Calculated properties

RbCuGaSb2O8 [#84]
functional: DFT-r2SCAN
mass per unit volume: 5.98 g/cc
energy relative to the most stable decomposition products: 29 meV per atom
E_coh: 4.31 eV per atom

TiIn31P32 [#215]
functional: r²SCAN+rVV10
net magnetization: 0.00 μB per atom

ZrTa11Ge24 [#21], Zr in dilute solid solution
functional: DFT-r2SCAN
dopant heat of solution ΔH_sol: -1.67 eV
dopant solution enthalpy ΔH_sol at the solid solubility limit: 0.37 eV
volume change per dopant atom: 5.4 Å3
binding energy E_bind between a dopant atom and a vacancy: -0.05 eV

KRh4Zn2As2 [#123]
functional: DFT-r2SCAN
ΔEf: -0.52 eV per atom

Mn3SnGe2 [#191]
functional: DFT-r2SCAN
compression modulus: 70 GPa

Mg3Si2Se6 [P-31c]
functional: r²SCAN+rVV10
ΔEf: -1.03 eV per atom

MgAlSbTe [#7]
functional: r²SCAN+rVV10
net magnetization: 0.00 μB per atom

PdPtS2 [#84]
functional: r²SCAN+rVV10
net magnetization: 0.00 μB per atom

Ca3ZnO [Pm-3m]
functional: DFT-r2SCAN
mass per unit volume: 3.02 g/cc
energy relative to the most stable decomposition products: 55 meV per atom
E_coh: 3.45 eV per atom
D(EF): 0.52 per eV per atom

Ti6Ga2Ge4C3(001) surface [#15]
functional: DFT-r2SCAN
work function: 4.97 eV

MgO
functional: r²SCAN+U, scaled to measurement
Mn²⁺ luminescence energy from r2SCAN+U: 1.67 eV

Y23Fe8SbO48 [#1]
functional: r²SCAN+U
remark: the magnetic order is undecided
highest magnetic moment on any atom: 3.74 μ_B
saturation magnetisation μ_0M_s: 0.44 T
lowest energy among non-FM spin configurations, referenced to FM: 0.0 meV per magnetic atom

NbFe2Ni8Ga5(101) surface [#123]
functional: DFT-r2SCAN
surface energy: 1.63 J/m^2

Cu4ScIn3Si4S16 [#81]
functional: DFT-r2SCAN
G: 21 GPa
elastic modulus: 54 GPa

CaMgSiO4 olivine
functional: r²SCAN's bands and phonons, by Fröhlich's formula
Fröhlich parameter max(αe, αh) with r²SCAN phonons: 7.3

In3Ga5O9N2 [P3m1]
functional: DFT-HSE06
mean atomic volume: 11.5 Å3/atom